[r2SCAN+rVV10] Sr3Al2O6 (I4/mmm), (001) surface: valence band maximum below the vacuum level = 3.70 eV
[r2SCAN+rVV10] monoclinic Cs2SiSe2S (C2/m, #12), (11-1) face: valence band maximum below the vacuum level = 4.17 eV
[r2SCAN+rVV10] orthorhombic SbSiSe (Pnna, #52), (001) face: valence band maximum below the vacuum level = 5.57 eV
[r2SCAN+rVV10] tetragonal Sr2SbH (P4/mmm, #123), (100) face: valence band maximum below the vacuum level = 1.39 eV
[DFT (r2SCAN)] cubic HfNiF6 (Fm-3m, #225), (01-12) face: valence band maximum below the vacuum level = 8.11 eV
[DFT (r2SCAN)] tetragonal GdKS4 (P4/nbm, #125), (001) face: valence band maximum below the vacuum level = 1.34 eV
[DFT (r2SCAN)] Sc3NS3 (Pnma), (100) surface: valence band maximum below the vacuum level = 5.83 eV
[DFT (r2SCAN)] FeNbTe3 (P21/m), (100) surface: valence band maximum below the vacuum level = 4.86 eV
[r2SCAN+rVV10] inverse spinel magnesium indium oxide (Imma, #74), (110) face: valence band maximum below the vacuum level = 5.67 eV
[r2SCAN+rVV10] monoclinic SrMo2O12As2 (P21/c, #14), (010) face: valence band maximum below the vacuum level = 8.01 eV
[r2SCAN+rVV10] tetragonal PbGa2Te (I-42d, #122), (110) face: valence band maximum below the vacuum level = 4.31 eV
[DFT (r2SCAN)] triclinic silver ditungstate (P-1, #2), (010) face: valence band maximum below the vacuum level = 7.67 eV
[r2SCAN+U] trigonal CoLi2O2F (P-3m1, #164), (10-14) face, treated as non-magnetic: valence band maximum below the vacuum level = 5.13 eV
[r2SCAN+U] trigonal MnZn3S4 (P3m1, #156), (11-20) face: valence band maximum below the vacuum level = 6.28 eV
[DFT (r2SCAN)] monoclinic Ti3PbO7 (P21/m, #11), (100) face: valence band maximum below the vacuum level = 5.74 eV
[DFT (r2SCAN)] AgMg2GaS4 (I-42m), (102) surface: valence band maximum below the vacuum level = 5.87 eV
[DFT (r2SCAN)] trigonal GaSiO3 (P-31m, #162), (10-11) face: valence band maximum below the vacuum level = 7.19 eV
[DFT (r2SCAN)] triclinic cadmium pyrophosphate (P-1, #2), (011) face: valence band maximum below the vacuum level = 7.52 eV
[DFT (r2SCAN)] NiO (Fm-3m), (100) surface: valence band maximum below the vacuum level = 4.78 eV; vs observed: NiO (Fm-3m): ionisation energy = 5.4 eV
[DFT (r2SCAN)] cubic AlAcO3 (Pm-3m, #221), (211) face: valence band maximum below the vacuum level = 6.16 eV
[r2SCAN+rVV10] AgAuTe4 (P2/c), (010) surface: valence band maximum below the vacuum level = 4.71 eV
[DFT (r2SCAN)] orthorhombic cesium telluride (Pnma, #62), (011) face: valence band maximum below the vacuum level = 2.81 eV; vs observed: Cs2Te (Pnma): ionisation energy = 3.5 eV (photoemission threshold)
[DFT (r2SCAN)] triclinic calcium pyrovanadate (P-1, #2), (100) face: valence band maximum below the vacuum level = 7.08 eV
[r2SCAN+rVV10] tetragonal In2Ba3O6 (I4/mmm, #139), (001) face: valence band maximum below the vacuum level = 4.44 eV